Calculated properties

Task: estimate the HSE06+D3(BJ) result for an ultrathin sheet of hafnium bismuth telluride (HfBiTe) (remark: doubtful).
Answer: work function Φ 4.6 eV

Q: What does HISS give for a sheet of Ni3GaTe2 (remark: doubtful)?
A: The work function Φ is 4.7 eV.

Q: What does HSE06+D3(BJ) give for an ultrathin sheet of Ti$_2$PSe$_2$ (two monolayers in the same orientation, selenium above phosphorus)?
A: The work function Φ is 5.4 eV.

Task: estimate the HSE06 result for an ultrathin sheet of lead tin selenide (PbSnSe$_2$) (bilayer, 180° twist, Pb on top of Sn) (remark: doubtful).
Answer: work function Φ 5.5 eV

Q: What does r2SCAN+D3(BJ) give for an ultrathin sheet of Ta$_2$CSeTe (two monolayers in the same orientation, tellurium above tantalum) (remark: doubtful)?
A: The work function Φ is 5.1 eV.

Task: estimate the rev-vdW-DF2 result for an ultrathin sheet of tantalum sulfide (TaS$_2$).
Answer: work function Φ 6.1 eV

Task: estimate the r2SCAN+rVV10+SOC result for an ultrathin sheet of Mn$_2$SSe$_2$ (bilayer, parallel stacking, Se over Se).
Answer: work function Φ 5.7 eV

Task: estimate the rev-vdW-DF2 result for an ultrathin sheet of iron chloride (FeCl$_2$) (bilayer, one layer rotated by 180°, Cl directly above Cl).
Answer: work function Φ 5.7 eV

Task: estimate the r²SCAN result for an ultrathin sheet of manganese gallium selenide (Mn$_2$Ga$_2$Se$_5$) (bilayer, 180° twist, Se above subsurface Se).
Answer: work function Φ 4.1 eV

Q: What does rVV10 give for an ultrathin sheet of ErHCl (bilayer, parallel stacking, Cl over Cl)?
A: The work function Φ is 4.5 eV.

Task: estimate the optPBE-vdW result for a sheet of InSb2Te4 (two layers, turned 180°, Te over Te).
Answer: work function Φ 4.9 eV

Q: What does r2SCAN+rVV10 give for a sheet of Co2AsTe2 (two layers, parallel, Te over Te)?
A: The work function Φ is 4.8 eV.